Calculated properties

We ran r2SCAN+rVV10 on Cl6HgTl2Zr [R3, #146] and found that its energy above hull is 101 meV/atom, its cohesive energy is 3.47 eV/atom, its density is 4.59 g/cm³ and its formation energy with spin-orbit coupling is -1.494 eV/atom. We ran r2SCAN+rVV10 on Tl4TmY3S8 [R-3m] (remark: 4f levels left out) and found that its energy above hull is 1 meV/atom, its density is 6.13 g/cm³ and its formation energy with spin-orbit coupling is -1.705 eV/atom.